We ran DFT-PBEsol on CdZn3S2Se2 (R3m) (+1.2% biaxial strain in the (11-20) plane) (remark: doubtful) and found that its average high-frequency dielectric constant is 6.916 and its mean long-wavelength refractive index is 2.630.
When tetragonal Zn3SiO5 (#129) (+0.5% biaxial strain in the (001) plane) is calculated with PBE0@PBE, the calculated minimum direct band gap is 4.151 eV.
When trigonal Ga2AsSb (#156) is calculated with DFT-PBEsol, the density is 5.447 g/cm^3, the average nearest-neighbour interatomic distance is 2.508 Å, the a-axis length is 4.155 Å, the cell parameter along the c axis is 6.853 Å and the ⟨dNN⟩ (Ga site, 4-fold coordination) is 2.555 Å.
When rhombohedral titanium chromium carbide (TiCrC) (#160) is calculated with DFT-PBEsol, the density of states N(E) averaged over approximately EF ± 0.2 eV is 0.837 states/eV per atom and the average band velocity magnitude at EF is 2.362 10⁵ m/s.